Simulation summary

Crystal & System & Theory & Remark & Result \\
\hline
amorphous InGaZnO$_{4}$ & O atom (bonded to 1 In and 3 Ga; 2.88 Å from the defect) at interstitial H (charge +1; as a hydroxyl; nearest metals In at 2.5 Å, In at 2.7 Å, Ga at 2.7 Å, Ga at 2.9 Å and In at 3.1 Å) & LAK on r²SCAN geometries & such values missed their lab check; a learned potential made the glass & quadrupole coupling C_Q of ¹⁷O -2.28 MHz \\
α-cristobalite SiO$_{2}$(101) surface with 4.9 single silanols/nm² & etch step (*O)3Zr(OH) + HCl(g) → (*O)3ZrCl + H2O(g) (HCl replacing OH; Zr in place of the reacting Si atom), 1.63 nm² cell & r²SCAN+rVV10 & a lower adsorbed state, with the proton already passed, may exist & zero-point correction to the adsorption energy before reaction 0.06 eV \\